Calculated properties

We ran GW (G0W0@PBE) on ordered Ba0.5Ca0.5Hf0.5Zr0.5O3 in Pmmm and found that its calculated band-gap energy is 5.06 eV.

We ran MACE-MPA-0 (machine-learned potential) on PtPd3Ge2Si2 in Amm2 and found that its formation enthalpy is -0.45 eV/atom.